First-principles data

When an extra Ru atom in amorphous Y2Si2O7 (charge +2, mean over cells) is calculated with PBEsol on r2SCAN geometries (remark: not checked against measurements; a learned potential made the glass; a lower path may be missing), the Em (10 Å, from lowest-energy site) is 2.63 eV.
When interstitial W in amorphous Ga₂O₃ (charge state +5, averaged over cells) is calculated with PBEsol on r2SCAN geometries (remark: not checked against measurements; a learned potential made the glass; charge or spin leaves the guest in some cells; a saddle is unconfirmed; a lower path may be missing; an electronic state is unsure), the Em (10 Å, from lowest-energy site) is 6.66 eV.